Simulation summary

Compound & Space group & System & Theory & Remark & Result & expt. \\
\hline
As$_{2}$Sb$_{2}$TeSe$_{2}$ & Pm & - & rVV10 & - & ΔE$_{f}$ -0.09 eV per atom & - \\
Ta4W3 & R-3m & Nb substituting for Ta (next to 5 Ta and 3 W), 1 in 16 & r²SCAN & - & ΔE$_{sub}$ -0.03 eV & - \\
Al$_{6}$PAs$_{5}$ & C2 & neutral As vacancy (site 3 of 3), periodic cell with 48 atoms & DD-r²SCANH & - & calculated gap between the highest occupied and lowest unoccupied levels 0.931 eV; total spin moment m$_{s}$ of the cell 1 μB; maximum local spin moment 0.068 μB & - \\
TiAlSiN & P6$_{3}$mc & - & MACE-MPA-0 (machine-learned potential) & doubtful: it relaxed to a cell whose proportions differ from the given one's by over 8% & elastic tensor component C$_{44}$ 11.89 GPa; Poisson's ratio ν$_{H}$ in the Hill approximation 0.398 & - \\
Sr4SnP & P4/mmm & - & MS-B86bl & - & calculated E$_{g}$ 0.00 eV & - \\
TiMnO$_{4}$ (titanium manganese oxide) & P2/c & (001) surface, 7.3 Å thick film & PBEsol & not the ground state & E$_{vac}$ − E$_{CBM}$ 5.87 eV & - \\
Pt4NiCu4 & I4/mmm & (001) surface, 3.7 Å film & PBEsol & - & N(E) within ~0.2 eV of E$_{F}$ 1.223 states/eV per atom; spin polarization near the Fermi level -38.81 %; maximum local spin moment 0.917 μB & - \\
AlGe$_{2}$Sb & I$\bar{4}$2d & - & LDA & - & ΔE$_{f}$ 0.05 eV per atom & - \\
La5IrGa2 & Pbam & (010) surface, 12.1 Å film & r²SCAN & - & WF 2.63 eV & - \\
wurtzite ZnSe & P63mc & Ru substituting for Zn, 1 in 18 & r²SCAN+rVV10 & doubtful: a missing or small moment may come from starting with too little spin, or none & total spin moment m$_{s}$ of the cell 2 μB; maximum local spin moment 1.401 μB & - \\
Co2B & I4/mcm & - & r²SCAN & - & a 4.922 Å; c lattice constant 4.258 Å & a = 5.015, c = 4.22 Å (tetragonal) \\
Co-Ag-Al compound Co$_{3}$Ag$_{2}$Al & C2/m & (100) surface, 8.1 Å thick film & SOGGA & - & N(E) within ~0.2 eV of E$_{F}$ 1.025 states/eV per atom; spin polarization near the Fermi level -65.29 %; maximum local spin moment 1.696 μB & - \\
Fe-Co-Pd compound Fe$_{2}$Co$_{3}$Pd$_{3}$ & P$\bar{4}$m2 & - & r²SCAN & - & a 3.742 Å; c lattice constant 7.328 Å & - \\
Nb-Mo-Co-Al compound Nb$_{3}$Mo$_{3}$CoAl & R3 & neutral N interstitial defect, pure-element reservoirs, 32-atom supercell & SevenNet-0 (machine-learned potential) & - & formation enthalpy -0.40 eV & - \\
Ca-Pd-In compound Ca$_{2}$PdIn & P4/mmm & (110) surface, 7.4 Å thick film & LDA & - & N(E) within ~0.2 eV of E$_{F}$ 0.781 states/eV per atom & - \\
SrAuP & I41md & (100) surface, 10.7 Å film & r²SCAN+D3(BJ) & - & N(E) within ~0.2 eV of E$_{F}$ 0.235 states/eV per atom & - \\
Ag$_{2}$CuSnTe$_{4}$ (silver copper tin telluride) & I$\bar{4}$2m & - & HISS & - & calculated E$_{g}$ 0.00 eV & - \\
Zn$_{5}$SSe$_{3}$Te & R3m & (11$\bar{2}$0) surface, 4.0 Å thick film & PBEsol+D3(BJ) & doubtful: it includes the strain energy of another functional's geometry & surface energy σ 0.59 J m⁻² & - \\
LaAsP & P2$_{1}$/c & - & r²SCAN & - & shortest interatomic contact 2.341 Å & - \\
ZrSe$_{3}$ (zirconium selenide) & P2$_{1}$/m & Sn at the Se position (site 2 of 3), 1/24 substitution & vdW-DF3-opt1 & - & calculated gap between the highest occupied and lowest unoccupied levels 0.000 eV & - \\
Ti-Al compound TiAl$_{2}$ & Cmmm & Ag at the Al position (site 1 of 3), 1/24 substitution & r²SCAN+rVV10 & - & N(E) within ~0.4 eV of E$_{F}$ 0.465 states/eV per atom & - \\
Cd$_{5}$Sn$_{3}$Se$_{8}$ (cadmium tin selenide) & R$\bar{3}$m & neutral Sn vacancy, pure-element reservoirs, 32-atom supercell & GAM & doubtful: it includes the strain energy of another functional's geometry & formation enthalpy 0.06 eV & - \\
BaAuO$_{2}$ (barium gold oxide) & R$\bar{3}$m & - & r²SCAN+D4 & doubtful: it includes the strain energy of another functional's geometry & ΔE$_{f}$ -1.53 eV per atom & - \\
Al$_{2}$Ga$_{3}$N$_{3}$SbAs & Cm & - & r²SCAN & - & density ρ 5.341 g/cm^3; mean nearest-neighbour distance 2.070 Å; a 18.44 Å; cell parameter along the b axis 3.476 Å; c lattice constant 5.039 Å; interaxial angle β in the conventional cell 105.0 deg & - \\